Simulation summary

Calculations on a free-standing (011) slab of polar orthorhombic (Pca21) Hf0.5Zr0.5O2 with 12 cation layers (adsorbate-free, polar along c, Hf and Zr ordered in alternate layers) with r²SCAN+rVV10 (remark: not checked against measurements; it may have no barrier to the lower form; only metastable) yield a normalised mid-film polar displacement δ/δ_bulk along the bulk displacement direction of 66 %, an in-plane polar displacement of cations relative to anions at the film centre (magnitude) of 0.195 Å and a polar displacement of cations relative to anions at the film center, toward the positive surface of 0.073 Å.